[transition-state theory on r2SCAN+rVV10 (no better than guessing on published processes)] amorphous MoO3 with 4.1 OH per nm² (a model of molybdenum's native oxide) versus amorphous SiO2 with 4.1 OH per nm², initial uptake of HfCl4 after the inhibitor acetic acid (100 Pa; a full layer wherever it stays), precursor at 10 Pa (remark: this method missed its lab check on sticking probabilities; first steps on ideal surfaces, not a film's selectivity; one patch of a glass that a learned potential made; the limits are for a further step that takes 1 s or no time; the slab has a lower form; this approach missed its lab check on selectivity; uptake on SiO2 may be too low; uptake on oxidised Mo is rough): lower limit of log10 of the uptake rate on oxidized Mo over that on SiO2 at 150 °C = -2.8, lower limit of log10 of the uptake rate on oxidized Mo over that on SiO2 at 250 °C = -2.8, upper limit of the common logarithm of the ratio of the uptake rate on oxidized molybdenum to that on SiO2 at 150 °C = 2.5, upper limit of the common logarithm of the ratio of the uptake rate on oxidized molybdenum to that on SiO2 at 250 °C = 2.7